First-principles data

formula  symmetry  case  functional  calculated VBM–CBM gap [eV]  experiment
beta-Si3N4  P63/m, no. 176  under biaxial strain of -2.25% in the (10-10) plane  DFT (PBEsol)  4.34  unstrained Si3N4 (amorphous): band gap 5.0 eV (stoichiometric)